Q: What does r2SCAN ΔSCF on r2SCAN+rVV10 geometries give for a C atom (in a molecule with no bond to the surface; bonded to 2 H, C and Si) of intact adsorbed (3-aminopropyl)triethoxysilane on amorphous SiO2 with 4.1 OH per nm² (coverage 0.69 per nm²) (remark: its lab check passed, but had no case like this; one small patch, and a learned potential made the glass; the surface is metastable, as it has a lower form)?
A: The BE(C 1s) relative to E_vac of the surface prior to adsorption (single-line experimental calibration) is 290.06 eV.